{"compound": "non-crystalline SiO2 of normal mass density from a bond-switching simulation", "system": "one NO molecule, bottleneck of one cell, d(center–nearest atom) = 2.48 Å in the unperturbed host, guest–host d_min = 2.63 Å for O···O", "method": "r2SCAN+rVV10", "remark": "the glass is a bond-switching model; the search can miss sites where the gas takes an electron or reacts", "jump length across the barrier [angstrom]": 3.3, "greatest start-to-end displacement of an atom of the glass matrix in the activated hop [angstrom]": 0.1, "ETS − E(shallower site) for that single hop at coarser settings [eV]": 0.02, "energy barrier for that single jump from its lower-energy side at coarser settings [eV]": 0.32}
{"compound": "thermal atomic layer deposition of TiSi2 on the Si-terminated C49-TiSi2(021) surface, indexed with a < c < b, from Ti(CH3CH(CH3)O)4 followed by SiH4", "system": "doses: 10 Pa for 2 s then 100 Pa for 10 s, with 5 s purges", "method": "a mean-field microkinetic model on r2SCAN+rVV10//rev-vdW-DF2 (worse than guessing on published processes)", "remark": "this model missed its lab check; growth from the precursor alone may be false; the model has no sink for the precursor's carbon, so any that stays limits growth; no growth of TiSi2, with solid SiC favoured; that may be false, as this functional puts deposition too far uphill", "net number of Si atoms deposited per unit area per cycle at 100 °C [atoms/nm²]": 0.00, "net number of Ti atoms deposited per unit area per cycle at 100 °C [atoms/nm²]": 0.00, "net number of Si atoms deposited per unit area per cycle at 300 °C [atoms/nm²]": 0.00, "net number of Ti atoms deposited per unit area per cycle at 300 °C [atoms/nm²]": 0.00}
{"compound": "Co (cobalt metal)", "space_group": "P63/mmc", "system": "step along [-12-10] on the (10-10) surface, (30-31) vicinal slab, no reconstruction, step height 1 layer, terrace width 11.9 Å, short first interlayer spacing on the terrace, lowest-energy step-edge termination (PBEsol), minimum coordination number 8 at Co", "method": "RPBE on rescaled PBEsol geometries", "remark": "such dipoles came out smaller than the few measured ones", "step-induced dipole moment μ per edge repeat (μ > 0 lowers the work function) [D]": -0.016}
{"compound": "reconstructed a-Al2O3 surface with OH, further modified with 0.9 HF per nm²", "system": "recoil ejection of F from the surface, F coordinated to 1 Al of the surface, topmost atom 0.72 Å higher, F kicked straight out along the normal, lateral cell area 1.11 nm², 0 K", "method": "r²SCAN", "remark": "a learned potential made the glass", "interatomic distance in the F–Al bond to the surface before momentum transfer [angstrom]": 1.66, "q(F) of the kicked atom (Bader partitioning, before recoil) [e]": -0.86, "avg. Bader charge (bonded Al neighbors, pre-kick) [e]": 2.48}
{"compound": "polar orthorhombic hafnium dioxide", "space_group": "Pca21", "system": "nitrogen substitutional on oxygen complexed with a strontium substitutional on hafnium, charge 0, spin 1/2, on the O site with 3 Hf at a mean 2.10 Å, about C1 symmetry, nucleus: O with 3 Hf at 2.06 to 2.15 Å, 2.65 Å from the atom with the most spin", "method": "HSE06", "remark": "the electron may be partly the host's own", "p contribution to the site's PAW-sphere spin magnetisation [electrons]": 0.026}
{"compound": "4H-carborundum", "system": "palladium substitutional on silicon, 4H, hex. Si site, net charge +2, excl. free-carrier scattering, orientation avg.", "method": "PBEsol (partly with r2SCAN force constants) + T-matrix and Boltzmann transport", "remark": "the same calculation in r2SCAN missed its lab check on dopants that give free carriers; the defect's scattering is probably a little low; from a small supercell, whose images affect the defect strongly", "number density of defects degrading the 300 K lattice thermal conductivity by 10% [cm⁻³]": 1e+18, "number density of defects degrading the 300 K lattice thermal conductivity by 50% [cm⁻³]": 4e+19}
{"compound": "Ga2O3 in the amorphous state", "system": "Ga atom (bonded to 4 O; 3.45 Å from the defect) at interstitial H (charge -1; as a hydroxyl; nearest metals Ga at 2.4 Å, Ga at 2.4 Å, Ga at 2.6 Å, Ga at 2.6 Å and Ga at 2.6 Å)", "method": "HSE06 on r2SCAN geometries", "remark": "such values missed their lab check; a learned potential made the glass; metals trap two of the electrons; includes a lasting rearrangement of the glass", "C_Q(⁷¹Ga) [MHz]": 9.1}
{"compound": "WC (tungsten monocarbide)", "space_group": "P-6m2", "system": "free-standing 1.28 nm thick (0001) film, 9-atomic-layer slab, W termination on both surfaces, ordered H overlayer adsorbed on the upper one at a coverage of 6.8 atoms/nm², 300 K, current ∥ [11-20]", "method": "PBEsol + non-self-consistent spin-orbit coupling on rescaled r2SCAN geometries", "remark": "not checked against measurements", "conductance per unit width in the ballistic limit (Fermi energy shifted by -0.2 eV) [G₀/nm]": 6.90, "conductance per unit width in the ballistic limit (Fermi energy shifted by -0.1 eV) [G₀/nm]": 6.76, "conductance per unit width in the ballistic limit (Fermi energy shifted by +0.1 eV) [G₀/nm]": 7.00, "conductance per unit width in the ballistic limit (Fermi energy shifted by +0.2 eV) [G₀/nm]": 7.00}
{"compound": "the reaction Al(CH3)2Cl* → Al(CH3)2* + Cl* on Al/Sc-terminated Al3Sc(111) precovered with 4.3 N(CH3)2 per nm²", "system": "1.16 nm² cell", "method": "harmonic transition-state theory on optB88-vdW//rev-vdW-DF2", "remark": "the same calculation in rev-vdW-DF2 missed its lab check on clean surfaces' barriers; the surface itself rearranges; the layer rearranges into a higher form than its reference, and a lower one may exist; an adsorbed state may be short-lived; the barrier may be far too high, as the path may not begin at the reactant's lowest pose; a lower path, on which other bonds change too, may exist; may be too fast, as any rise to the separated fragments isn't counted", "log10 of the rate constant of the forward reaction in s⁻¹ at 200 °C": -2.5, "log10 of the rate constant of the forward reaction in s⁻¹ at 300 °C": 0.0, "log10 of the rate constant of the forward reaction in s⁻¹ at 400 °C": 1.8}
{"compound": "CH2CHCHN(CH2)CH2* → CH2NCH2* + CH2CHCH* on O-precovered, Si-terminated NiSi2(111) (7.8 O/nm²)", "system": "slab cell with a surface area of 1.15 nm²", "method": "rev-vdW-DF2", "remark": "this method missed its lab check on clean surfaces' barriers; the surface itself rearranges; the layer rearranges into a lower form than its reference; an adsorbed state may be short-lived; the layer has a lower arrangement that the search missed; counts from the reactant's rearranged layer; the search may have missed a lower arrangement of the layer; may include a further rebuilding of the surface", "Ea from the adsorbed reactant [eV]": 1.56}
{"compound": "amorphous In-Ga-Zn oxide (In:Ga:Zn = 1:3:6)", "system": "O atom (bonded to 2 Ga and 1 Zn; 3.78 Å from the defect) at interstitial H (charge +1; as a hydroxyl; nearest metals Zn at 2.3 Å, Zn at 2.4 Å, Ga at 2.5 Å, Zn at 2.6 Å and Ga at 2.7 Å)", "method": "LAK on r2SCAN geometries", "remark": "such values missed their lab check; a learned potential made the glass", "nuclear quadrupole coupling constant C_Q of ¹⁷O [MHz]": 5.03}
{"compound": "reaction MoCp(CO)2(NO)* + O* → Mo(CO)2(NO)* + cyclo[CH(O)CHCHCHCH]* on Mo(111)", "method": "harmonic transition-state theory on RPBE//rev-vdW-DF2", "remark": "an adsorbate's ring lies on the surface, and has nearly left its metal; the path's real top is probably higher; only an estimate, as no saddle converged", "log10 of the forward reaction rate per site in s⁻¹ at unit coverages and 200 °C": -13.3, "log10 of the forward reaction rate per site in s⁻¹ at unit coverages and 300 °C": -8.9, "log10 of the forward reaction rate per site in s⁻¹ at unit coverages and 400 °C": -5.8}
{"compound": "beta-Si3N4", "space_group": "P63/m", "system": "Ba on Si's site", "method": "DD-RSH-CAM", "charge-state transition level (+1/0) referenced to the VBM [eV]": 1.25, "donor ionization energy (+1/0) [eV]": 5.63, "acceptor ionization energy (0/−1) [eV]": 1.84, "charge-state transition level (0/−1) under the CBM [eV]": 5.03}
{"compound": "monoclinic P21/c ZrO2 doped with 6.25% Sn on the cation sites", "system": "εxx = εyy = +2% referred to the polar phase's (001) plane, this phase's own lowest-energy orientation, one SQS realization, Zr30Sn2O64", "method": "HSE06 on r2SCAN+rVV10 geometries", "remark": "not checked against measurements", "offset of the highest occupied level from that of the polar Pca2_1 film, aligned at the anions [eV]": 0.05, "conduction-band offset relative to the polar Pca21 film (anion-aligned) [eV]": -0.18}
{"compound": "luzonite Ga3AlAs4", "space_group": "P-43m", "system": "Ag on Ga's site, an ordered alloy", "method": "r2SCAN with HSE06 band edges", "zero-phonon line (ZPL) for electron capture at q = -1 [eV]": 0.86, "E_rel (e⁻ capture at q = -1) [eV]": 0.12, "mean phonon energy Eph for capture of an electron by the -1 charge state [meV]": 26, "lower bound to the Huang-Rhys S factor for electron capture at a centre in charge state -1": 4.7, "classical electron capture barrier ΔEb (initial charge -1) [eV]": 1.10, "spectral width of the emission at room temperature (e⁻ capture, initial q = -1) [eV]": 0.19}
{"compound": "a-In–Ga–Zn–O with cation ratio In:Ga:Zn = 2:1:1", "system": "In atom (bonded to 6 O; 3.85 Å from the defect) at an O vacancy holding two H (charge 0; as two H on metals; the missing O was bonded to 1 In, 2 Ga and 1 Zn; nearest metals Ga at 1.7 Å, Zn at 1.8 Å, In at 2.2 Å, Ga at 3.1 Å and In at 3.7 Å)", "method": "r²SCAN", "remark": "such values missed their lab check, which had only other elements; a learned potential made the glass", "quadrupole coupling constant C_Q of ¹¹⁵In [MHz]": 104, "quadrupole asymmetry parameter η": 0.69}